With r2SCAN, we obtain for Mn substituting for Ir at the Σ5 (310)[001] symmetric tilt grain boundary in CsCl-type IrAl (substituting on the most compressed Ir site, one solute atom per 0.85 nm²) (remark: not checked against measurements) a segregation energy from a substitutional site in bulk IrAl (negative if bound) of 0.59 eV.